formula, symmetry, system, method, remark, step-step repulsion coefficient A (in an energy per length of A/w² for terraces of width w) [meV Å]
Al, Fm-3m, "A step (close-packed, with a square microfacet) on the (111) surface, unreconstructed, one layer high", RPBE on rescaled PBEsol geometries, not checked against measurements; not converged with the slab's thickness or the k-mesh; not resolved from the numerical error, 183